Simulation summary

When Nb on Sn's site next to a vacancy of Sn in rutile SnO2 [P42/mnm] (charge -3, atom: Nb with 6 O at 1.82 to 2.17 Å, part of the defect) is calculated with HSE06 ΔSCF on r2SCAN geometries (remark: such values missed their lab check, which had only other elements), the Nb 3d core-level binding energy shift relative to substitutional Nb on the Sn site in charge state +1 is -2.32 eV.